[ωB97M-V//ωB97X-D3(BJ)] breakup of the free WF3(OH)⁻ ion into separated WF3 and OH⁻ fragments (remark: not checked against measurements; a ground state's spin is unsure): dissociation energy D_0 = 4.47 eV
[PBEsol on rescaled r2SCAN geometries] Be (P63/mmc), cleavage fracture on (0001) planes, cut between atomic planes 1.78 Å apart (remark: not checked against measurements): work of cleavage into two relaxed (1×1) surfaces = 3.91 J/m2, unrelaxed work of separation (both surfaces combined) = 3.94 J/m2, σ_max of the rigid traction–separation curve (estimated at the r²SCAN peak position) = 38.2 GPa
[DFT-PBEsol] Cu2SrAs2 (I4/mmm), r2SCAN structure: resistivity–mean free path product for transport along a, constant-λ approximation = 15.8 ×10⁻¹⁶ Ω m², (ρ₀λ)_c, constant mean free path = 18.3 ×10⁻¹⁶ Ω m², ρλ product (constant mean free path, from the direction-averaged conductivity) = 16.6 ×10⁻¹⁶ Ω m²
[DFT-r2SCAN] low-density non-crystalline InGaZnO4 (mass density 4.75 g/cm³), O atom (bonded to 2 Ga and 2 Zn; to 2 Ga and 1 Zn without the defect; 3.43 Å from the defect) at interstitial H (charge -1; as a hydroxyl; nearest metals Ga at 2.4 Å, Zn at 2.5 Å, In at 2.5 Å, Zn at 3.0 Å and In at 3.0 Å) (remark: not checked against measurements; a learned potential made the glass; it may ionize in a larger cell; metals trap two of the electrons, and in HSE06 such forms are almost never as stable as charge +1; without the cell's charged background, about 0.2 eV higher per unit of positive charge; with the core hole its sign may differ): initial-state O 1s binding energy relative to the average for oxygen in the defect-free film = -0.02 eV, change in the atom's initial-state O 1s binding energy on introducing the defect = -0.18 eV
[PBE0-D3(BJ)//ωB97X-D3(BJ)] the gas-phase ion-pair formation e⁻ + TaF5(py) → TaF4(py)⁺ + F⁻ + e⁻, py: pyridine (remark: not checked against measurements): thermodynamic energy threshold E_thr at 0 K = 8.91 eV
[r2SCAN+rVV10] h-BN (P63/mmc), Zn on B's site (remark: this charge state isn't settled): Bader charge of the Zn atom in charge state +1 = 1.23 e
[harmonic transition-state theory on r2SCAN+rVV10//rev-vdW-DF2] elementary step SiCl* → Cl* + Si* on the (100) surface of CoSi terminated by both Co and Si (remark: the same calculation in rev-vdW-DF2 missed its lab check on barriers; the slab's lower magnetic state isn't used): base-10 logarithm of the forward reaction rate constant in s⁻¹ at 200 °C = 11.5, base-10 logarithm of the forward reaction rate constant in s⁻¹ at 300 °C = 11.7, base-10 logarithm of the forward reaction rate constant in s⁻¹ at 400 °C = 11.8, log10 k_b (s⁻¹ per site, unit coverages) at 300 °C = 11.4
[r2SCAN+rVV10] clean (110) surface of tungsten, reaction [S]* + Mo(NMe2)4 → NMe2* + [S]Mo(NMe2)3* (Mo(NMe2)4 = tetrakis(dimethylamido)molybdenum) at a full inhibitor layer of butanethiol (bound by BuSH → C4H9* + S* + ½ H2; 2.7 per nm²), 1.48 nm² cell (remark: not checked against measurements): reaction energy from the separated reactants to the adsorbed products = -0.72 eV, reaction energy from the separated reactants to the separated products = 1.67 eV